Simulation summary

* Mg/Mo-codoped ZrO2 in the antipolar Pbca phase, 6.25 cation% Mg and 6.25 cation% Mo, fully relaxed Zr28Mg2Mo2O64 supercell, one special quasi-random structure: r²SCAN+rVV10 average Bader charge of Mg 1.78 e, average Bader charge of Zr 2.69 e, average Bader charge of Mo 2.86 e, average Bader charge of O -1.32 e